Compound  Space group  System  Theory  Magnetic moment per atom [μ_B/atom]
Nb3VPt4Si4  Pm, monoclinic  -  r2SCAN  0.16
CrHfF6  R-3, rhombohedral  -  r2SCAN  0.50
TaRuCoGa  F-43m  -1% biaxial strain in the (111) plane  LDA  0.16
Pt2Co5Ni3  P3m1, trigonal  -  r2SCAN  1.19